Calculations on ZrSnO4 (Cmmm) with r2SCAN yield a largest principal value of the r2SCAN BTE lattice thermal conductivity tensor at 300 K of 39.20 W/m·K. With AMSET, without screening, in r2SCAN with spin-orbit coupling, we obtain for MgSb2 (I4122) (temperature: 600, carriers: electrons, doping: 19) an AMSET-calculated electron mobility μe at 600 K of 108 cm²/(V s), an n-type Seebeck coefficient S (10¹⁹ cm⁻³, 600 K, AMSET) of -377 μV K⁻¹ and a maximum n-type power factor at 600 K (AMSET) of 42.3 μW/(cm K²).